Calculations on CaFeIrGe2 (space group I-4m2) with r²SCAN yield a lattice parameter along the a axis of 4.051 angstrom, a lattice parameter c of 10.71 angstrom, a density of 8.191 g/cm^3, a mean NN distance of 2.594 angstrom, a d_min(Fe–first shell) of 2.458 angstrom and a distance from Fe to its farthest first-shell neighbor of 2.458 angstrom.

With GGA-PBEsol, we obtain for Nd2NiO4 (space group I4/mmm) a density of 7.865 g/cm^3, a mean NN distance of 2.123 angstrom, a lattice parameter along the a axis of 3.826 angstrom, a lattice parameter c of 11.86 angstrom and an average of the 4 shortest interatomic distances from the Ni site of 1.913 angstrom. In experiments on it, a = 3.81, c = 12.31 Å (K2MgF4 type).

With HSE, we obtain for Ca2Rh3P (space group R-3m) a computed bandgap of 0.00 eV.

Calculations on RbLiZnTe2 (space group I-4m2) (at the lattice parameters of KLiZnTe2) with GGA-PBEsol yield a mean NN distance of 2.896 angstrom and an average of the 8 shortest interatomic distances from the Rb site of 3.705 angstrom.

Calculations on KNdO2 (space group R-3m) with r²SCAN yield a highest spin magnetic moment among all atomic sites of 2.677 Bohr magnetons.

Calculations on anti-Ruddlesden–Popper Ca4As2O (space group I4/mmm) (+0.75% biaxial strain in the (100) plane) with PET-MAD-S 1.6 (machine-learned potential) yield an average volume per atom of 22.8 Å3/atom.

With optPBE-vdW, we obtain for Nb6CoRh (space group P-4m2) a computed bandgap of 0.00 eV.

Calculations on Mg3MnO4 (space group Cmmm) with r²SCAN yield a VRH shear modulus G of 110.1 GPa, an isotropic Young's modulus in the Voigt–Reuss–Hill (VRH) scheme of 270.4 GPa, a highest spin magnetic moment among all atomic sites of 4.342 Bohr magnetons, an isotropic Poisson ratio (VRH) of 0.228, a longitudinal wave velocity of the polycrystalline aggregate of 8.727 km s⁻¹ and an aggregate shear-wave velocity V_S of 5.181 km s⁻¹.

Calculations on TiCu6Al5 (space group Cmmm) with PET-MAD-S 1.6 (machine-learned potential) (remark: doubtful: it relaxed to a cell whose proportions differ from the given one's by over 8%) yield a K_0 of 127 GPa.

With MACE-MPA-0+D3(BJ) (machine-learned potential), we obtain for In3GaPAs3 (space group P3m1) (-0.75% biaxial strain parallel to (0001)) an average volume per atom of 26.3 Å3/atom.

With GGA-PBEsol, we obtain for Ba2SrRhSe6 (space group Fm-3m) a net magnetization of 0.11 μB per atom.

Calculations on Zn4SSe2Te (space group Pmm2) (P = 1 GPa) with HSE yield a computed bandgap of 1.80 eV.